{"formula": "AuAlSe2", "sg": "I-42d", "xc": "DFT (PBEsol)", "mean atomic volume [Å^3/atom]": 24}
{"formula": "cadmium cobalt aluminum oxide CdCoAl₄O₈", "sg": "F4̄3m", "xc": "revTPSS", "remark": "doubtful: it includes the strain energy of another functional's geometry", "ΔE_f [eV per atom]": -2.4}